ωB97M-V//ωB97X-D3(BJ) predicts that the gas-phase dissociation MoCl4(OMe)⁺ → MoCl3(OMe)⁺ + Cl (remark: not checked against measurements; far from the other functionals) has a dissociation energy at 0 K of 1.61 eV.
ωB97M-V//ωB97X-D3(BJ) gives the gas-phase dissociation CuCp(OH)⁻ (rearranged) → CuCp⁻ + OH (remark: not checked against measurements; the double hybrid and the other functionals disagree; a structure keeps a stray imaginary mode) a dissociation energy at 0 K of 4.38 eV.
ωB97M-V//ωB97X-D3(BJ) gives the gas-phase dissociation OEt⁻ → HCHO + CH3⁻ (parent molecule: ethoxyl radical) (remark: not checked against measurements) a dissociation energy at 0 K of 2.10 eV.
ωB97M-V//ωB97X-D3(BJ) predicts that the gas-phase dissociation MgCl(NH2)⁻ → MgCl + NH2⁻ (remark: not checked against measurements) has a dissociation energy at 0 K of 3.42 eV.
ωB97M-V//ωB97X-D3(BJ) gives the gas-phase dissociation SnMe3(NEt2)⁻ → SnMe2(NEt2) + CH3⁻ (remark: not checked against measurements; the ion is at best metastable) a dissociation energy at 0 K of 2.29 eV.
ωB97M-V//ωB97X-D3(BJ) gives the SiH2I⁻ + Br dissociation channel of isolated SiH2BrI⁻ (remark: not checked against measurements) a dissociation energy at 0 K of 2.50 eV.
ωB97M-V//ωB97X-D3(BJ) gives the breakup of the free negative ion MoF2Cl2⁻ into MoFCl2 and F⁻ fragments (remark: not checked against measurements) a dissociation energy at 0 K of 3.90 eV.
ωB97M-V//ωB97X-D3(BJ) gives the gas-phase dissociation SnMe3Ph⁺ → SnMe3⁺ + Ph (remark: not checked against measurements) a dissociation energy at 0 K of 1.32 eV.
ωB97M-V//ωB97X-D3(BJ) predicts that the Ge(NH2)⁻ + F dissociation channel of isolated GeF(NH2)⁻ (remark: not checked against measurements) has a dissociation energy at 0 K of 5.45 eV.
ωB97M-V//ωB97X-D3(BJ) gives the breakup of the free negative ion SiHBr⁻ into SiH and Br⁻ fragments (remark: not checked against measurements) a dissociation energy at 0 K of 1.71 eV.
ωB97M-V//ωB97X-D3(BJ) gives the gas-phase dissociation Re(O)H⁻ → ReO + H⁻ (remark: not checked against measurements; a ground state's spin is unsure; lacks the spin-orbit correction) a dissociation energy at 0 K of 3.82 eV.
ωB97M-V//ωB97X-D3(BJ) gives the gas-phase dissociation SrMe2⁺ → SrMe⁺ + CH3 (remark: not checked against measurements) a dissociation energy at 0 K of 0.48 eV.
ωB97M-V//ωB97X-D3(BJ) predicts that the WClBr3⁻ + Cl dissociation channel of isolated WCl2Br3⁻ (remark: not checked against measurements; far from the other functionals) has a dissociation energy at 0 K of 3.84 eV.
ωB97M-V//ωB97X-D3(BJ) predicts that the gas-phase dissociation SO2(OH)⁻ → SO(OH)⁻ + O (remark: not checked against measurements) has a dissociation energy at 0 K of 5.99 eV.
ωB97M-V//ωB97X-D3(BJ) gives the breakup of the free negative ion CHI⁻ into CH and I⁻ fragments (remark: not checked against measurements) a dissociation energy at 0 K of 1.38 eV.
ωB97M-V//ωB97X-D3(BJ) predicts that the breakup of the free negative ion GeHCl2⁻ into GeCl2 and H⁻ fragments (remark: not checked against measurements) has a dissociation energy at 0 K of 3.52 eV.
ωB97M-V//ωB97X-D3(BJ) gives the gas-phase dissociation TaO(OMe)⁻ → Ta(OMe)⁻ + O (remark: not checked against measurements) a dissociation energy at 0 K of 8.80 eV.
ωB97M-V//ωB97X-D3(BJ) gives the gas-phase dissociation CuEt⁺ → Cu⁺ + C2H5 (remark: not checked against measurements) a dissociation energy at 0 K of 1.87 eV.
ωB97M-V//ωB97X-D3(BJ) predicts that the dissociation of rearranged SbH2Br⁺ into SbH2 and Br⁺ in the gas phase (remark: not checked against measurements) has a dissociation energy at 0 K of 5.22 eV.
ωB97M-V//ωB97X-D3(BJ) predicts that the gas-phase dissociation Si2H3⁺ → SiHSiH + H⁺ (parent molecule: disilenyl radical) (remark: not checked against measurements) has a dissociation energy at 0 K of 8.16 eV.
ωB97M-V//ωB97X-D3(BJ) predicts that the gas-phase dissociation ReO2Cl⁻ → ReO2⁻ + Cl (remark: not checked against measurements) has a dissociation energy at 0 K of 4.70 eV.
ωB97M-V//ωB97X-D3(BJ) gives the gas-phase dissociation MoOFCl⁺ → MoFCl + O⁺ (remark: not checked against measurements) a dissociation energy at 0 K of 10.90 eV.
ωB97M-V//ωB97X-D3(BJ) gives the gas-phase dissociation ClCO⁻ (in loosely held pieces) → CCl⁻ + O (remark: not checked against measurements) a dissociation energy at 0 K of 9.52 eV.
ωB97M-V//ωB97X-D3(BJ) predicts that the Rh(NH2) + NH2⁺ product channel in the gas-phase dissociation of Rh(NH2)2⁺ (remark: not checked against measurements; a ground state's spin is unsure; spin-contaminated) has a dissociation energy at 0 K of 6.09 eV.